Computed values

Within DFT (PBEsol), CoNi3Pt4Si4 (No. 6) is found to have a cell volume per atom of 13 Å3/atom.
AlCu2Fe4Hf4In3Rh2 (No. 42) ((001)-plane biaxial strain: +1%) was studied in CHGNet 0.3.0 (machine-learned potential), where its cell volume per atom equals 16 Å3/atom.
C4F6 (No. 166) ((0001)-plane biaxial strain: +2%) was studied in rVV10, where its strain energy equals 0.673 meV atom⁻¹ and its average of the two in-plane principal stresses (tension taken as positive) equals 0.370 GPa.
In2NTi6 (No. 123) was studied in PET-OMat-S (machine-learned potential), where its E_f equals -0.6 eV atom⁻¹.
H4PbNCl3 (R3) was studied in TASK, where its electron effective mass equals 0.55 m₀.
Within r2SCAN meta-GGA, Cu6TaTi2 (No. 191) (pressurized to 4.5 GPa) is found to have a calculated E_gap of 0.0 eV.
Within r²SCAN+D3(BJ), Ba2SrBr6 (P-62m) is found to have an electron effective mass of 0.54 m₀.
Within DFT (PBEsol), GeN4Sc2Zn (No. 121) is found to have a calculated E_gap of 2.1 eV.